Calculated properties

Crystal  Symmetry  Functional  Result
La4O3N  Pm-3m  r2SCAN meta-GGA  bare intraband plasma frequency ħω_p 5.57 eV; lowest volume plasmon energy E_p 2.56 eV; photon-energy span of the clear window above the plasmon 0.00 eV; localized surface plasmon resonance quality factor −ε_1/ε_2 at 633 nm 2.4; solar energy absorption of an opaque layer 31 %; visible transmittance T_vis at a film thickness of 10 nm 82 %
HfZr2  P-62m  r2SCAN meta-GGA  bare intraband plasma frequency ħω_p 3.74 eV; lowest volume plasmon energy E_p 9.69 eV; localized surface plasmon resonance quality factor −ε_1/ε_2 at 633 nm 0.05; solar energy absorption of an opaque layer 39 %; visible transmittance T_vis at a film thickness of 10 nm 15 %; width of the hyperbolic frequency range 0.00 eV
LaY2Te4  Cmcm  r2SCAN+rVV10  bare intraband plasma frequency ħω_p 2.08 eV; minimum unscreened ħω_p over polarizations 1.49 eV; lowest volume plasmon energy E_p 15.45 eV; solar energy absorption of an opaque layer 72 %; visible transmittance T_vis at a film thickness of 10 nm 75 %; width of the hyperbolic frequency range 0.00 eV
Sr3Ag7Ga2  R-3m  r2SCAN meta-GGA  bare intraband plasma frequency ħω_p 3.59 eV; lowest volume plasmon energy E_p 8.89 eV; localized surface plasmon resonance quality factor −ε_1/ε_2 at 633 nm 1.4; solar energy absorption of an opaque layer 25 %; visible transmittance T_vis at a film thickness of 10 nm 37 %; width of the hyperbolic frequency range 0.00 eV
CaRhAs2  Cmcm  r2SCAN meta-GGA  bare intraband plasma frequency ħω_p 4.14 eV; minimum unscreened ħω_p over polarizations 2.08 eV; lowest volume plasmon energy E_p 16.92 eV; localized surface plasmon resonance quality factor −ε_1/ε_2 at 633 nm 0.05; solar energy absorption of an opaque layer 44 %; visible transmittance T_vis at a film thickness of 10 nm 37 %
LaTiIr2Zn  I-4m2  r2SCAN meta-GGA  bare intraband plasma frequency ħω_p 3.20 eV; minimum unscreened ħω_p over polarizations 3.08 eV; lowest volume plasmon energy E_p 11.70 eV; solar energy absorption of an opaque layer 43 %; visible transmittance T_vis at a film thickness of 10 nm 18 %; width of the hyperbolic frequency range 0.00 eV
Ca2Rh3GaGe4  P-4m2  r2SCAN meta-GGA  bare intraband plasma frequency ħω_p 4.60 eV; minimum unscreened ħω_p over polarizations 2.78 eV; lowest volume plasmon energy E_p 15.21 eV; localized surface plasmon resonance quality factor −ε_1/ε_2 at 633 nm 0.52; solar energy absorption of an opaque layer 37 %; visible transmittance T_vis at a film thickness of 10 nm 37 %
HfSe  P63/mmc  r2SCAN meta-GGA  bare intraband plasma frequency ħω_p 3.58 eV; lowest volume plasmon energy E_p 20.63 eV; solar energy absorption of an opaque layer 47 %; visible transmittance T_vis at a film thickness of 10 nm 28 %; width of the hyperbolic frequency range 0.00 eV; absorptive part ε_2 of the interband dielectric function averaged from 800 to 2500 nm 31
La2Ni2Al  Cmmm  r2SCAN meta-GGA  bare intraband plasma frequency ħω_p 3.86 eV; minimum unscreened ħω_p over polarizations 2.79 eV; lowest volume plasmon energy E_p 12.07 eV; localized surface plasmon resonance quality factor −ε_1/ε_2 at 633 nm 0.14; solar energy absorption of an opaque layer 39 %; visible transmittance T_vis at a film thickness of 10 nm 22 %
Zr2CrCo3  R-3m  r2SCAN meta-GGA  bare intraband plasma frequency ħω_p 3.25 eV; minimum unscreened ħω_p over polarizations 3.17 eV; lowest volume plasmon energy E_p 9.33 eV; localized surface plasmon resonance quality factor −ε_1/ε_2 at 633 nm 0.07; solar energy absorption of an opaque layer 38 %; visible transmittance T_vis at a film thickness of 10 nm 15 %
La2GeSe  P4/mmm  r2SCAN+rVV10  bare intraband plasma frequency ħω_p 2.30 eV; minimum unscreened ħω_p over polarizations 2.16 eV; lowest volume plasmon energy E_p 12.29 eV; solar energy absorption of an opaque layer 60 %; visible transmittance T_vis at a film thickness of 10 nm 48 %; width of the hyperbolic frequency range 0.00 eV
Ni6Cu5Sb  P2/m  r2SCAN meta-GGA  bare intraband plasma frequency ħω_p 4.44 eV; minimum unscreened ħω_p over polarizations 3.84 eV; lowest volume plasmon energy E_p 13.00 eV; localized surface plasmon resonance quality factor −ε_1/ε_2 at 633 nm 0.44; solar energy absorption of an opaque layer 35 %; visible transmittance T_vis at a film thickness of 10 nm 27 %
Zr2AlAs  Amm2  r2SCAN meta-GGA  bare intraband plasma frequency ħω_p 2.91 eV; lowest volume plasmon energy E_p 17.68 eV; solar energy absorption of an opaque layer 47 %; visible transmittance T_vis at a film thickness of 10 nm 29 %; width of the hyperbolic frequency range 0.00 eV; absorptive part ε_2 of the interband dielectric function averaged from 800 to 2500 nm 37
Sr3Cu2Al9  Immm  r2SCAN meta-GGA  bare intraband plasma frequency ħω_p 4.04 eV; minimum unscreened ħω_p over polarizations 3.52 eV; lowest volume plasmon energy E_p 13.09 eV; localized surface plasmon resonance quality factor −ε_1/ε_2 at 633 nm 0.18; solar energy absorption of an opaque layer 38 %; visible transmittance T_vis at a film thickness of 10 nm 20 %
Ba2MgAu3Ga4  P-4m2  r2SCAN meta-GGA  bare intraband plasma frequency ħω_p 4.39 eV; minimum unscreened ħω_p over polarizations 3.70 eV; lowest volume plasmon energy E_p 10.98 eV; localized surface plasmon resonance quality factor −ε_1/ε_2 at 633 nm 0.43; solar energy absorption of an opaque layer 38 %; visible transmittance T_vis at a film thickness of 10 nm 32 %
Au5As  P4/mmm  r2SCAN meta-GGA  bare intraband plasma frequency ħω_p 7.25 eV; lowest volume plasmon energy E_p 10.57 eV; localized surface plasmon resonance quality factor −ε_1/ε_2 at 633 nm 1.4; solar energy absorption of an opaque layer 25 %; visible transmittance T_vis at a film thickness of 10 nm 33 %; width of the hyperbolic frequency range 0.00 eV